At the HISS level, a Ga dangling bond backed by two As atoms and one O atom near the Al₂O₃ interface with the cation-terminated (001) face of In₀.₅Ga₀.₅As (0.5 Å into the In0.5Ga0.5As from interface 1, the upper cation-terminated (001) face of In0.5Ga0.5As against Al2O3, total charge 0, reaction: among the atoms of Ga• + NH3, a step that breaks N-H and forms Ga-H and Al-O) (remark: one path at one site in one model; an end point may not be fully relaxed; not checked against measurements) shows an energy of the initial state relative to the neutral dangling bond alone and NH3 in the gas of -0.32 eV.